Computed values

Calculations on potassium copper fluoride (K2Cu3F11) [Immm, No. 71] with r²SCAN yield a mass of F2 liberated in step 1 per unit mass of starting material of 3.2 %.
Calculations on K2AgF6 [I4/mmm] with r²SCAN yield a mass of F2 liberated in step 1 per unit mass of starting material of 6.3 %.
Calculations on cesium rubidium silver fluoride (CsRbAgF6) [I-4m2, No. 119] with r²SCAN yield a mass of F2 liberated in step 1 per unit mass of starting material of 2.9 %.
Calculations on AgCdF5 [C2/c] with r²SCAN yield a mass of F2 liberated in step 1 per unit mass of starting material of 6.0 %.
With r²SCAN, we obtain for CsAg2F7 [Pbcn] a mass of F2 liberated in step 1 per unit mass of starting material of 2.0 %.
With r2SCAN+U, we obtain for cesium potassium vanadium fluoride (CsKVF7) [P21/m, No. 11] a mass of F2 liberated in step 1 per unit mass of starting material of 5.3 %.
With r²SCAN, we obtain for calcium rhodium fluoride (CaRhF7) [Imma, No. 74] a mass of F2 liberated in step 1 per unit mass of starting material of 6.9 %.